* InAl3P4 in P-4m2, no. 115, Hg-for-Al substitution (HgAl) (site 1 of 2), 1 in 12: PBEsol energy of substitution 2.1 eV
* YPd3Au4 in Immm: r2SCAN+SOC density of states N(E) averaged over approximately E_F ± 0.2 eV 0.371 states/eV per atom
* Sc2HfIn in P4/mmm, no. 123, (110) face, 6.9 Å film: mBEEF density of states N(E) averaged over approximately E_F ± 0.2 eV 1.172 states/eV per atom
* Na2PtSe2 in Cmc2_1, no. 36: MACE-MPA-0 (machine-learned potential) K_0 32 GPa